Relaxed structures from a DFT study of interstitial O near the interface of amorphous Al2O3 on amorphous InGa3Zn2O8

They can include metastable forms and reference structures, such as a clean host or a free molecule. Learned potentials proposed many of the starting structures, and made any amorphous part.

A periodic cell (Al104Ga60In20O317Zn40), relaxed in HSE06:
541
Lattice="11 11 0 -11 11 0 0 0 25.3497" pbc="T T T"
Ga -2.634 3.939 0.214
O -3.143 9.366 0.203
O 7.866 9.353 0.226
Ga -2.64 14.942 0.219
O 0.269 9.903 0.274
O 0.276 20.893 0.273
In 2.526 3.897 0.397
In 2.52 14.896 0.406
O -5.408 7.202 0.651
O 5.6 7.19 0.697
Zn -3.482 11.304 0.685
Zn 7.542 11.295 0.705
Zn -7.425 11.687 0.669
Zn 3.575 11.678 0.676
Ga -1.426 9.088 0.913
Ga -5.465 16.24 0.946
Ga 5.537 16.246 0.931
Ga -1.417 20.076 0.927
Ga 3.441 7.337 0.979
Ga 3.453 18.341 0.962
O -2.056 5.498 1.12
O 3.679 5.467 1.109
O -2.052 16.495 1.135
O 3.684 16.469 1.101
In -0.024 6.193 1.229
O 1.509 7.72 1.169
O -5.224 14.188 1.188
O 5.791 14.183 1.193
In -0.018 17.189 1.238
O 1.522 18.711 1.159
O -2.024 2.862 1.589
O -2.023 13.864 1.589
O 0.335 0.986 1.728
Zn -0.073 2.873 1.652
O -7.719 10.115 1.729
O 3.275 10.12 1.749
O 0.332 11.992 1.74
O -8.038 13.307 1.67
O 2.965 13.304 1.673
Zn -0.074 13.879 1.664
Zn -9.562 9.687 1.885
Zn 1.43 9.697 1.884
O -2.026 10.546 2.123
O 8.983 10.531 2.147
O 6.287 11.342 2.198
O -4.722 11.364 2.189
O 0.728 4.481 2.33
O -1.129 7.804 2.31
O 0.745 15.482 2.341
O -1.116 18.796 2.332
Ga -4.953 13.109 2.609
Ga 6.052 13.089 2.605
Zn -2.701 6.422 2.741
O -7.058 7.817 2.733
O -5.009 5.532 2.758
O 3.932 7.816 2.752
O -5.013 16.519 2.779
Zn -2.695 17.414 2.763
O -3.753 8.015 3.062
O 7.246 7.997 3.099
Ga -0.729 11.387 3.138
Ga 10.299 11.373 3.134
Zn -2.32 3.676 3.267
Ga -5.38 7.305 3.317
Ga 5.611 7.291 3.333
Zn -2.304 14.675 3.275
Ga -7.147 9.887 3.44
Ga 3.851 9.874 3.457
In -3.708 10.019 3.459
In 7.293 10 3.482
Ga -8.168 13.03 3.458
Ga 2.831 13.018 3.457
O 0.369 9.848 3.585
O 0.39 20.84 3.6
O 4.66 13.542 3.845
O 0.937 6.738 3.871
Ga -0.297 8.089 3.945
O 7.287 13.438 3.929
O -3.715 13.461 3.929
O -6.343 13.557 3.851
Zn -6.223 15.592 3.915
Zn 4.786 15.578 3.879
O 0.964 17.738 3.876
Ga -0.278 19.083 3.969
Ga 1.253 4.823 4.061
O -8.126 11.362 4.123
O 2.878 11.359 4.143
Ga 1.272 15.833 4.074
O -0.985 1.823 4.282
O -2.314 5.251 4.276
Zn 2.791 7.135 4.286
O -0.993 12.863 4.272
O -2.293 16.245 4.298
Zn 2.819 18.142 4.273
O -5.573 9.746 4.36
O 5.42 9.73 4.388
O 1.753 2.959 4.569
O 3.09 5.214 4.633
O 1.769 13.964 4.573
O 3.119 16.217 4.643
O -2.347 10.692 4.915
O -8.024 8.918 4.998
O 2.95 8.913 5.014
O 8.632 10.659 4.961
O -5.842 7.22 5.138
Zn -9.374 10.341 5.136
Zn 1.596 10.339 5.109
O 5.138 7.197 5.159
Ga -2.691 12.532 5.203
Ga 8.318 12.508 5.196
Ga 5.495 13.454 5.546
O -0.981 8.037 5.615
Ga -5.507 13.465 5.552
O -5.074 15.271 5.621
O 5.915 15.26 5.59
O -0.938 19.022 5.648
O 0.502 4.708 5.792
O 0.548 15.719 5.823
Zn -0.292 2.908 5.871
Ga -6.366 8.859 5.945
Zn -0.29 13.932 5.864
Ga 4.597 8.823 5.968
O -4.355 12.145 6.077
O 6.654 12.15 6.102
In -3.188 4.99 6.176
In -3.166 15.991 6.204
Zn 4.814 5.845 6.448
Zn 4.821 16.852 6.392
O -2.252 2.867 6.469
In 2.424 3.878 6.507
O -2.238 13.865 6.497
In 2.458 14.857 6.504
Zn -0.257 6.351 6.556
Zn -0.205 17.359 6.631
In -1.876 9.596 6.684
In 9.163 9.576 6.726
O 0.575 10.315 6.692
O 4.068 13.437 6.727
O -6.947 13.47 6.714
O 0.661 21.281 6.747
O 4.552 10.419 6.98
O -6.444 10.451 6.96
O -3.895 9.185 7.19
O 7.141 9.181 7.27
O -1.825 5.757 7.439
Ga -4.677 10.832 7.38
Ga 6.316 10.806 7.357
O 0.981 13.485 7.442
O 0.966 2.512 7.457
O 1.305 7.092 7.453
O -1.781 16.718 7.468
O -4.677 5.998 7.637
O 1.36 18.071 7.571
O 3.566 5.123 7.708
O 3.651 16.071 7.712
O -4.67 17 7.673
O 4.24 8.035 7.787
O -6.755 8.06 7.752
Ga 0.848 8.776 7.779
Zn -9.526 11.635 7.836
Zn 1.509 11.607 7.771
Ga 0.924 19.776 7.877
O -2.139 11.273 8.073
O 8.942 11.282 8.072
Ga 4.461 12.916 8.439
Ga -6.543 12.959 8.42
In 8.059 13.208 8.439
O -0.894 8.88 8.475
In -2.906 13.251 8.5
O -0.841 19.86 8.496
Ga -7.108 9.806 8.641
Zn 2.843 6.702 8.674
In -4.813 7.831 8.731
Ga 3.88 9.77 8.661
O -4.847 12.225 8.658
O 6.143 12.153 8.679
Zn 2.958 17.695 8.705
In 6.211 7.828 8.798
O 2.051 9.529 8.895
O -7.808 11.746 8.861
O 3.172 11.729 8.876
Ga 5.462 15.823 8.936
O -8.893 9.498 9.042
Ga -5.443 15.855 9.014
O -3.866 3.977 9.076
O -3.794 15.016 9.144
Zn -2.21 5.131 9.195
Ga 0.409 13.761 9.214
Ga 0.398 2.76 9.255
Zn -2.156 16.194 9.271
O -1.343 3.234 9.467
O -1.295 14.256 9.543
O -5.463 9.748 9.562
O 5.489 9.694 9.641
O -6.473 14.351 9.61
O 0.349 0.886 9.662
O 0.281 11.879 9.674
O 4.502 14.285 9.655
O 1.629 3.998 9.849
Ga -1.383 10.953 9.774
Ga 9.674 10.976 9.786
O -6.157 6.288 9.922
Ga -1.523 7.92 9.903
O 1.635 14.968 9.863
O 4.931 6.321 9.992
O -3.244 7.332 9.961
O -3.153 18.255 9.954
Ga -1.461 18.943 9.961
O -0.959 6.249 10.342
Zn 1.944 11.044 10.356
O -0.806 17.293 10.374
Zn -8.872 11.141 10.465
Zn -4.658 11.315 10.505
O 8.235 12.04 10.521
O -2.727 12.064 10.539
O 2.083 6.92 10.601
Zn 6.307 11.254 10.559
Ga 3.139 3.435 10.808
Ga 3.096 14.319 10.836
O 2.317 17.899 10.797
O -1.231 9.478 10.982
O -1.243 20.515 10.985
In 0.707 5.419 11.16
O 2.974 9.783 11.341
In 0.81 16.415 11.252
O -7.873 9.822 11.451
O 2.447 12.727 11.518
O -8.441 12.849 11.49
In -1.976 2.688 11.582
Zn -3.296 6.331 11.707
In -1.805 13.651 11.677
Ga 4.251 17.397 11.705
Ga 4.52 6.41 11.791
Zn -3.09 17.388 11.803
O -0.142 3.562 11.928
Ga 2.193 8.258 11.886
O 3.642 4.716 12.036
Ga 2.248 19.357 12.008
O -5.55 12.01 12.053
O 5.325 12.014 12.073
O 0.014 14.588 12.093
O 3.507 15.648 12.056
O -2.887 4.497 12.164
O -2.759 15.511 12.153
O -5.058 6.907 12.365
O 6.139 6.989 12.438
Zn 3.686 11.123 12.536
O 0.091 0.308 12.572
Ga -1.185 9.063 12.822
Zn -6.699 10.588 12.844
O -0.696 12.083 12.808
Ga 1.086 12.525 12.813
O -1.041 1.117 12.913
O -2.634 7.902 12.95
O 0.585 8.238 12.946
Ga -1.046 20.267 12.872
O 3.504 7.471 12.979
Ga -9.382 12.348 12.965
O -2.43 18.962 12.975
O -7.502 7.505 13.109
O 0.67 19.375 13.052
O 0.696 5.528 13.287
O 0.707 16.674 13.349
Ga -4.783 12.919 13.397
Ga 6.152 12.862 13.444
Ga -4.401 8.181 13.535
O 1.974 11.034 13.523
Al 0.026 3.944 13.645
Ga 6.815 8.3 13.591
O -2.938 13.134 13.609
O -8.406 11.043 13.738
O 7.976 13.167 13.665
O -4.962 14.715 13.678
O 5.942 14.67 13.724
Zn 4.166 4.184 13.774
O -4.866 9.971 13.783
O 6.561 10.082 13.837
Al -3.134 15.129 13.834
Zn 4.092 15.168 13.794
Al -3.212 4.077 13.857
Al 0.173 15.082 13.868
O 1.192 2.693 14.075
O 1.38 13.788 14.052
Al 0.711 6.974 14.232
Al 0.745 18.094 14.331
O -1.312 10.014 14.394
O 9.706 10.057 14.54
O -1.459 4.027 14.603
Ga -1.566 11.959 14.552
O -1.448 15.045 14.607
Ga 9.364 11.947 14.74
O -3.511 5.586 14.825
Al 3.752 7.499 14.83
O -3.47 16.634 14.808
Al -7.236 7.482 14.939
O 4.237 5.725 15.034
O 5.811 7.635 15.114
O 3.39 9.291 15.109
O -5.504 12.387 15.097
O 4.205 16.693 15.088
O 2.095 6.776 15.247
O -0.674 7.253 15.248
O -5.194 7.577 15.16
Al 2.03 10.462 15.162
O 5.479 12.368 15.151
O -7.493 9.225 15.296
Al -8.779 10.443 15.346
Al -4.632 10.833 15.333
Al 6.439 10.864 15.374
O 2.103 17.809 15.371
O -0.636 18.283 15.375
O 3.298 3.443 15.454
O 3.298 14.43 15.547
Al -5.091 16.812 15.638
Al -5.118 5.771 15.684
Al -2.215 6.471 15.732
O -2.999 11.358 15.84
Al 1.504 13.507 15.825
Al -2.199 17.5 15.769
Al 1.404 2.512 15.878
Al 2.553 5.12 15.874
Al -1.012 8.969 15.863
O -0.456 12.897 15.86
O 0.833 15.281 15.887
Al 2.533 16.116 15.9
O -0.483 1.911 15.975
O 0.684 9.641 16.033
O 8.014 11.406 15.986
Al -0.994 19.992 15.981
O 0.859 4.268 16.078
O -2.666 8.205 16.116
O 2.31 11.945 16.058
O -8.724 12.011 16.122
O -2.691 19.219 16.127
O 0.758 20.641 16.052
Al -6.209 13.718 16.161
Al 4.8 13.709 16.205
Al -1.134 3.599 16.413
Al -1.147 14.556 16.381
O -5.148 15.13 16.476
O 5.843 15.124 16.542
O -5.196 9.769 16.592
O 5.753 9.801 16.567
Al -4.316 8.198 16.786
Al 6.635 8.221 16.759
Al 4.092 9.34 16.758
O -1.949 5.194 16.95
O -2.848 13.851 16.949
O -2.852 2.892 16.991
O 4.093 7.629 17.009
Al -6.827 9.279 16.983
O -1.962 16.169 16.951
O -6.859 7.559 17.141
O -4.226 6.36 17.213
O -4.256 17.374 17.192
Al -3.621 4.436 17.396
Al -2.981 12.175 17.441
Al -3.628 15.399 17.366
Al 8.016 12.247 17.546
O 2.689 5.301 17.617
O -8.088 10.228 17.609
O 2.927 10.185 17.641
O 2.627 16.256 17.646
O 4.366 12.939 17.692
O -6.614 12.961 17.662
O 1.606 2.566 17.847
Al 1.176 9.604 17.778
O 1.611 13.557 17.775
Al 1.18 20.625 17.8
Al 2.745 12.011 17.923
Al -8.256 12.065 17.946
O -0.733 20.124 18.108
O -0.625 3.482 18.242
Al 2.944 6.966 18.161
O 1.49 7.947 18.241
O -0.7 9.104 18.156
O -0.597 14.468 18.201
Al 2.891 17.92 18.182
Al 1.256 4.355 18.277
O -4.38 11.598 18.349
O 1.473 18.959 18.266
O 6.595 11.623 18.372
O -1.544 11.805 18.416
Al 1.246 15.312 18.369
O -4.05 8.509 18.52
O 6.923 8.53 18.49
O 9.428 11.834 18.519
Al 0.002 12.797 18.522
Al -0.009 1.823 18.572
O 0.204 5.746 18.589
O -10.051 11.212 18.613
O 0.976 11.209 18.581
O 0.2 16.728 18.602
Al -3.673 17.825 18.941
Al -1.435 5.062 18.985
Al -3.653 6.811 18.983
Al -0.16 7.442 18.981
Al -1.461 16.057 18.956
Al -0.174 18.43 18.971
O -3.406 4.784 19.121
O -1.913 6.857 19.135
O -3.411 15.765 19.087
O -1.927 17.863 19.087
Al -5.766 12.531 19.196
Al 5.193 12.543 19.239
Al -1.425 10.273 19.332
Al 6.451 10.051 19.413
Al 9.542 10.26 19.352
O -6.274 9.355 19.511
Al -4.538 10 19.49
O 4.791 9.349 19.64
O -7.519 11.938 19.66
O 3.457 11.918 19.688
O 3.555 6.797 19.787
O 3.518 17.772 19.802
O 1.949 4.269 20.058
O -4.973 6.43 20.117
O 6.046 6.424 20.102
O -4.946 13.88 20.139
O 6.038 13.897 20.149
O 1.95 15.241 20.095
O 8.047 10.095 20.23
O -2.907 10.176 20.221
O 0.552 12.899 20.239
O 0.539 1.896 20.286
Al -9.948 11.152 20.492
Al 1.09 11.157 20.47
Al -4.774 15.677 20.526
Al 6.216 15.685 20.541
Al -6.051 7.835 20.553
Al 4.991 7.825 20.628
O -8.828 9.746 20.586
O 2.181 9.735 20.599
O -5.238 11.429 20.625
O 5.775 11.45 20.649
O -1.12 4.693 20.702
O 0.284 7.485 20.697
Al 3.858 10.448 20.692
Al -7.143 10.467 20.654
O -1.136 15.704 20.682
O 0.266 18.484 20.688
Al 3.025 5.488 20.817
O -0.456 10.337 20.772
O -0.485 21.31 20.785
Al 3.014 16.475 20.855
Al 1.392 3.053 21.23
Al 1.379 14.015 21.258
O 4.449 4.577 21.38
O -4.667 8.749 21.353
O 4.443 15.576 21.403
Al 1.816 8.147 21.538
Al -4.34 12.78 21.48
Al 6.653 12.798 21.492
Al 0.128 16.817 21.546
Al 1.804 19.152 21.527
Al 0.149 5.816 21.554
O 6.339 8.601 21.573
O -7.31 8.237 21.843
O 1.908 6.256 21.94
O 3.683 8.223 21.878
Al -3.281 9.624 21.859
Al 7.696 9.572 21.889
O 1.885 17.258 21.95
O -3.734 4.868 22.035
O 8.327 13.339 21.977
O -2.668 13.354 21.962
O -3.74 15.87 22.034
Al -2.054 4.201 22.146
Al -2.057 15.207 22.14
O -8.243 13.438 22.24
O -9.923 11.384 22.287
O 1.094 11.421 22.267
O 2.762 13.442 22.265
O 0.527 4.001 22.403
O 0.496 14.981 22.399
O -7.02 10.934 22.47
O 3.99 10.926 22.496
Al -0.283 10.193 22.581
Al -6.789 14.362 22.644
Al -0.299 21.167 22.599
O -1.823 9.069 22.701
Al 4.214 14.365 22.667
O -1.824 20.048 22.722
O -1.12 6.036 22.782
O -3.809 11.133 22.817
O 7.19 11.1 22.847
O -5.306 13.418 22.838
O -1.135 17.019 22.784
O 5.702 13.432 22.856
O 0.898 8.841 23.037
Al -8.45 11.82 23.034
Al 2.561 11.817 23.048
O 0.895 19.819 23.033
Al -4.351 5.773 23.43
O -5.905 6.43 23.354
O 5.076 6.404 23.406
Al -6.716 7.934 23.448
Al -4.359 16.772 23.434
Al -1.664 7.486 23.53
Al 4.29 7.923 23.476
Al -5.547 10.843 23.487
Al 5.458 10.813 23.519
Al -2.462 12.401 23.464
Al 8.52 12.359 23.466
Al -1.676 18.467 23.551
O -1.681 3.762 23.933
O -0.976 11.489 23.866
O 10.014 11.469 23.879
O -1.688 14.741 23.935
O -3.349 7.134 23.983
O -5.502 9.155 24.041
O -3.35 18.111 24.026
Al 0.085 3.973 24.065
O 5.47 9.149 24.127
Al 0.076 14.968 24.069
O -6.897 14.471 24.404
O 4.108 14.479 24.423
O -8.029 8.045 24.615
O 2.963 8.039 24.632
O -8.856 11.557 24.69
O 2.14 11.552 24.698
O -4.308 4.607 24.824
Al 1.127 8.403 24.776
Al -5.245 13.584 24.764
Al 5.759 13.575 24.774
O -4.309 15.595 24.825
Al 1.129 19.392 24.774
O -5.832 11.85 24.902
O 5.164 11.852 24.911
O -3.431 12.909 24.861
O 7.574 12.901 24.868
O 0.967 5.151 25.012
O -0.664 7.718 24.978
Al -4.35 8.207 25.015
O 0.962 16.149 25.01
O -0.66 18.704 24.988
O 0.554 2.594 25.062
Al 6.651 8.192 25.052
O 0.559 13.598 25.071
Al 0.434 0.751 25.216
Al 0.432 11.757 25.225
